A freestanding 0.66 nm thick membrane with (100) surface orientation, made of CoSi [P213, No. 198] (12 atomic layers, both faces Co/Si-terminated and cut 0.87 Å above the next Co/Si layer, with 5.2 F atoms/nm² adsorbed in an ordered layer on the top face, 300 K, current along the less conductive in-plane <100> axis) was studied in PBEsol on rescaled r²SCAN geometries (remark: not checked against measurements; functionals differ widely on its moments), where its Sharvin conductance per width GSh/W at a Fermi-level offset of -0.2 eV equals 1.55 G₀/nm, its Sharvin conductance per width GSh/W at a Fermi-level offset of -0.1 eV equals 1.72 G₀/nm, its Sharvin conductance per width GSh/W at a Fermi-level offset of +0.1 eV equals 3.24 G₀/nm and its Sharvin conductance per width GSh/W at a Fermi-level offset of +0.2 eV equals 3.09 G₀/nm.

Within DFT-HSE06, vanadium substituting for tantalum in B-Ta2O5 (with the pure elements as reservoirs) (remark: a hybrid suits this metal reservoir poorly; not checked against measurements) is found to have an E_form (EF at midgap) of 2.66 eV, an energetically most favorable charge state, Fermi level halfway between VBM and CBM of -1 e, an E_form at the VBM (q = +2) of 0.44 eV, an E_form at the VBM (q = 0) of 2.72 eV, an E_form at the VBM (q = -1) of 5.04 eV and an E_form at the VBM (q = -2) of 8.30 eV.

Within ωB97M-V/C-PCM//B3LYP-D4, Si-N scission by H3PO4 (aqueous, H-rich nitride or polysilazane cluster model SiH(NH2)2-NHSiH3) (3 further explicit waters, etchant at 1 mol/L, associative path) (remark: this method missed its lab check; the change with temperature is unreliable; probably overstates the barrier, as another protonated group would leave first; ωB97M-V's Si-N barriers are far below those from measured etch rates) is found to have a decadic logarithm of the Eyring–Polanyi rate per bond in s⁻¹ at 80 °C with etchant at 1 mol dm⁻³ of 8.4 and a decadic logarithm of the Eyring–Polanyi rate per bond in s⁻¹ at 160 °C with etchant at 1 mol dm⁻³ of 8.2.

Within DFT-r2SCAN, an isolated Al atom dissolved interstitially in an amorphous Si-rich SiN:H dielectric (H atomic fraction 13%) (mean over cells' lowest sites) (remark: not checked against measurements; the glass is a bond-switching model; a charge between them is left out, as it didn't stay on the guest; inside a band) is found to have a (+3/+1) thermodynamic transition level above the valence band edge of -0.36 eV.